Computed values

Compound & System & Theory & Remark & Shortest O-Hf bond distance [Å] & Distance from O to its farthest bonded Hf neighbor [Å] & O–B(ads) bond length [Å] \\
\hline
pristine (-111) facet of m-HfO2 & surface O atom (bonded to 2 Hf, and to B of the adsorbate; level with the adsorbate-free surface's top heavy atom) beside reacted B2H6 (rearranged), 0.76 nm⁻² coverage & r2SCAN+rVV10 & other products may be lower & 2.11 & 2.15 & 1.39 \\